First-principles data

| Compound | Case | Theory | Remark | ΔE_ads for the molecularly adsorbed state (negative = stable) [eV] |
|---|---|---|---|---|
| methylated amorphous SiO2 (a model of SiOCH), with 2.8 Si-CH3 and 1.4 OH per nm² | bis(cyclopentadienyl)ruthenium adsorbed on a full inhibitor layer of (dimethylamino)trimethylsilane (bound by SiMe3(NMe2) + H* → SiC3H9* + C2H7N; 0.7 per nm²), 1.45 nm² cell | ωB97M-V//r2SCAN+rVV10 | not checked against measurements; one patch of a glass that a learned potential made; the slab may have a lower form | -0.69 |